We ran PBEsol on ZrTi₂N₃ (C2/m) and found that its density of states within about 0.4 eV of the Fermi energy is 0.389 states/eV per atom.